Formula & System & Theory & Remark & Result \\
\hline
(001) face of silicon (2×1 structure, rest of the surface covered with H) & band of the umbrella of CH3 bonded to Si (one mode per cell) at the reacting site after the step SiH3CH3(g) → SiH3* + CH3* (at the two atoms of one dimer (bare Si and bare Ge)), lateral cell size 2.4 nm² & PBEsol & not checked against measurements; the product may have lower forms & absolute IR intensity A per cell (E-field perpendicular to the surface) 7.5 km/mol \\
amorphous SiO$_2$ with 4.1 OH/nm² & band of the torsion of OH bonded to Hf (one mode per cell) at the reacting site before the step O-H* + O-Hf(OH)3* → (O)2Hf(OH)2* + H2O (earlier: HfCl4 binds at O-H and loses Cl as HCl, then H2O replaces the grafted group's Cl with OH, releasing HCl (three times)), lateral cell size 1.5 nm² & PBEsol & not checked against measurements; one small patch, and a learned potential made the glass; less sure, as it couples to atoms that were held & absolute IR intensity A per cell (E-field perpendicular to the surface) 0.7 km/mol \\
Ru(0001) with hcp-site O at one-quarter-monolayer coverage in a (2×2) arrangement & band of the antisymmetric C-H stretch of CH3 bonded to N (the higher in wavenumber of 2 such; one mode per cell) at the reacting site after the step SiMe3(NMe2) → SiMe3* + NMe2*, lateral cell size 1.0 nm² & rev-vdW-DF2 & not checked against measurements; the product may have lower forms & absolute IR intensity A per cell (E-field perpendicular to the surface) 1.9 km/mol \\
amorphous InGaZnO$_4$ with 6.9 OH/nm² & band of the twist of SiH2 bonded to N and O (mixed with the C-C stretch of CH3 bonded to C; one mode per cell) at the reacting site before the step O-H* + O-SiH2(NHtBu)* → (O)2SiH2* + tBuNH2 (earlier: SiH2(NHtBu)2 binds at O-H and loses NHtBu as tBuNH2), lateral cell size 1.2 nm² & PBEsol & not checked against measurements; one small patch, and a learned potential made the glass & absolute IR intensity A per cell (E-field perpendicular to the surface) 0.0 km/mol \\
amorphous HfO2 with 6.7 OH per nm² & band of the Hf-O stretch of O bonded to Hf and Mo (the lower in wavenumber of 2 such; one mode per cell) at the reacting site after the step O-H* + MoO2Cl2 → O-MoO2Cl* + HCl, 1.2 nm² cell & r2SCAN+rVV10 & not checked against measurements; one small patch, and a learned potential made the glass; the product may have lower forms & absolute IR intensity A per cell (E-field perpendicular to the surface) 36 km/mol \\
hydroxyl-covered (0001) face of alpha-Al$_2$O$_3$ with 15.3 bridged OH groups/nm² & band of the symmetric Al-C stretch of CH3 bonded to Al (3 modes per cell) at the reacting site after the step O-SiMe3* + Al2Me6 → O-Al2Me5* + SiMe4 (earlier: SiMe3(NMe2) binds at O-H and loses NMe2 as HNMe2), lateral cell size 1.4 nm² & r2SCAN+rVV10 & not checked against measurements; the product may have lower forms; less sure, as it couples to atoms that were held & absolute IR intensity A per cell (E-field perpendicular to the surface) 9.3 km/mol \\
β-Si$_3$N$_4$(0001) surface terminated with 6.0 NH$_2$ and 6.0 NH per nm² & band of the antisymmetric N-H stretch of NH2 bonded to Hf (one mode per cell) at the reacting site before the step N-Hf(NH2)(NMe2)2* + NH3 → N-Hf(NH2)2(NMe2)* + HNMe2 (earlier: Hf(NMe2)4 binds at N-H and loses NMe2 as HNMe2, then NH3 replaces the grafted group's NMe2 with NH2, releasing HNMe2), lateral cell size 1.5 nm² & r2SCAN+rVV10 & not checked against measurements & absolute IR intensity A per cell (E-field perpendicular to the surface) 0.2 km/mol \\
AlN(10-10) passivated with one OH group on every outermost Al and one H atom on every outermost N & band of the bend of OH bonded to Al (mixed with the Al-O stretch of OH bonded to Al; 3 modes per cell) at the reacting site before the step O-H* + Hf(NMe2)4 → O-Hf(NMe2)3* + HNMe2, lateral cell size 0.9 nm² & PBEsol & not checked against measurements; rough, from few k-points & per-cell infrared absorption intensity summed over x and y in the surface plane 330 km/mol \\
bare C-type In$_2$O$_3$(111) & band of the Hf-Cl stretch of Cl bonded to Hf (the lower in wavenumber of 2 such; one mode per cell) at the reacting site after the step HfCl4 → HfCl3* + Cl*, lateral cell size 1.8 nm² & rev-vdW-DF2 & not checked against measurements; the product may have lower forms & absolute IR intensity A per cell (E-field perpendicular to the surface) 23 km/mol \\
(2×1)-O on Mo(110), 0.5 ML, threefold hollow adsorption & band of the up-and-down vibration of H bonded to three Mo (mixed with the in-plane vibration of H bonded to three Mo; one mode per cell) at the reacting site after the step N2H4 → NHNH2* + H* (N2H4 dissociates at a bond to H), lateral cell size 1.1 nm² & PBEsol & not checked against measurements; the product may have lower forms & absolute IR intensity A per cell (E-field perpendicular to the surface) 0.9 km/mol \\
clean Ge(001)-2×1 & band of the Ge-B stretch of BH2 bonded to two Ge (the lower in wavenumber of 2 such; one mode per cell) at the reacting site after the step BH3(g) → BH2* + H* (at the two atoms of one dimer (bare Ge and bare Ge)), 2.6 nm² cell & PBEsol & not checked against measurements; other bonds also changed, which the equation doesn't show; the product may have lower forms; rough, from few k-points & per-cell infrared absorption intensity summed over x and y in the surface plane 2.5 km/mol \\